First-principles data

When Na at an interstitial site in orthorhombic Mo$_2$C [Pbcn, orthorhombic] is calculated with r²SCAN, the Na Bader charge is 0.69 e, the Na site moment, m(Na) is 0 Bohr magnetons, the relaxation volume ΔV$_{rel}$ is 12.9 Å³, the d$_{min}$(Na-Mo) is 2.34 Å and the d$_{min}$(Na-C) is 2.36 Å. We ran r²SCAN on Na at an interstitial site in cubic TaC [Fm$\bar{3}$m, cubic] and found that its Na Bader charge is 0.68 e, its Na site moment, m(Na) is 0 Bohr magnetons, its relaxation volume ΔV$_{rel}$ is 17.9 Å³, its d$_{min}$(Na-C) is 2.06 Å and its d$_{min}$(Na-Ta) is 2.30 Å.